DFT results

When a Si dangling bond (backed by two Si and one Ge, a model of the Pb1 centre) near the interface of Si0.5Ge0.5(001)/SiO2 interface with Si0.5Ge0.5 pseudomorphically strained to Si (1.0 Å into the Si0.5Ge0.5 from interface 1, total charge 0, reaction: Si• + HCl → Si-Cl + H) is calculated with HSE06 (remark: one path at one site in one model; a route with other bond changes is lower; not checked against measurements), the energy of the transition state relative to the neutral dangling bond alone and HCl in the gas is 1.91 eV. When a Si dangling bond (backed by three Si) near the interface of Al2O3 on Si(001) (0.5 Å into the Si from interface 2, the lower (001) face of Si against Al2O3, total charge 0, reaction: among the atoms of Si• + HCl, a step that breaks O-H) is calculated with LC-ωPBE (remark: one path at one site in one model; a more direct path may be much lower; an end point may not be fully relaxed; more than one step, with one saddle converged; not checked against measurements), the energy of the transition state relative to the neutral dangling bond alone and HCl in the gas is 0.88 eV. When a Si dangling bond (backed by three Si) near the interface of HfSiO4 on Si(001) (0.5 Å into the Si from interface 2, the lower (001) face of Si against HfSiO4, total charge 0, reaction: Si• + HCl → Si-Cl + H) is calculated with r2SCAN+rVV10 (remark: one path at one site in one model; a route with other bond changes is lower; the released atom ends up bonded, not free; not checked against measurements), the energy of the transition state relative to the neutral dangling bond alone and HCl in the gas is 0.44 eV.